DFT results

crystal & case & functional & remark & IR intensity per cell from the dynamic dipole normal to the surface [km/mol] \\
\hline
OH-terminated amorphous SiO$_{2}$ (4.1 OH nm⁻²) & band of the Si-O stretch of O bonded to Hf and Si (mixed with the Si-O stretch of OH bonded to Si; the lower in wavenumber of 2 such; 4 modes per cell) at the reacting site after the step O-H* + (O)2Hf(C5H5)(NMe2)* → (O)3Hf(C5H5)* + HNMe2 (earlier: HfCp(NMe2)3 binds at O-H and loses NMe2 as HNMe2, then the grafted group loses NMe2 as HNMe2 to another O-H), supercell cross-section 1.5 nm² & r2SCAN+rVV10 & not checked against measurements; one small patch, and a learned potential made the glass; the product may have lower forms & 110 \\